[HSE06] CuGa4AlTe8 (P-42m, no. 111), substitutional Si on the Ga site (Si_Ga), 1 in every 8 substituted (remark: doubtful): net spin moment of the cell = 0.000 μB, largest spin moment on one atom = 0.000 μB
[r2SCAN+rVV10] β-Sr2SiO4 (P2_1/c, no. 14), substitutional Cu on the Si site (Cu_Si), 1 in every 4 substituted: net spin moment of the cell = 3 μB, largest spin moment on one atom = 1.049 μB
[PBEsol+SOC] CaWO4 (C2/c, no. 15), substitutional Lu on the Ca site (Lu_Ca), 1 in every 4 substituted: net spin moment of the cell = 0.961 μB, largest orbital moment on one atom, in size = 0.005 μB
[PBEsol] delafossite CuGaO2 (R-3m, no. 166), substitutional Hg on the Ga site (Hg_Ga), x_Hg = 25% (remark: doubtful): net spin moment of the cell = 0.377 μB, largest spin moment on one atom = 0.046 μB
[AM05] C40 CrSi2, substitutional Cd on the Si site (Cd_Si), 1 in every 18 substituted: net spin moment of the cell = 0.001 μB, largest spin moment on one atom = 0.000 μB
[BEEF-vdW] BaCoSO (P2_1/m, no. 11), substitutional La on the Ba site (La_Ba), 1 in every 8 substituted: net spin moment of the cell = 1.002 μB, largest spin moment on one atom = 2.162 μB
[MS1] Sr2As (I4/mmm, no. 139), substitutional Ge on the As site (Ge_As), 1 in every 10 substituted: net spin moment of the cell = 1 μB, largest spin moment on one atom = 0.034 μB
[OFR2] RaHN (I4mm, no. 107), neutral native H interstitial (H_i), simulation box of 24 atoms: net spin moment of the cell = 1 μB, largest spin moment on one atom = 0.219 μB